DFT results

* Fm-3m Al(110) on C2/c SrAl4O7(001): r2SCAN+rVV10 shortest interatomic distance across the interface 1.76 Å, interface dipole 0.23 eV
* NbB (010)/RuGa₂ (111): r2SCAN+rVV10 shortest interatomic distance across the interface 2.16 Å, interface dipole -0.90 eV
* Cu₂GeTe₃ (010)/ZnP₂ (001): r2SCAN+rVV10 shortest interatomic distance across the interface 2.24 Å, interface dipole 0.03 eV
* monoclinic MoO₂ (101̄)/ZnTe (110): r2SCAN+rVV10 shortest interatomic distance across the interface 1.93 Å, interface dipole -0.14 eV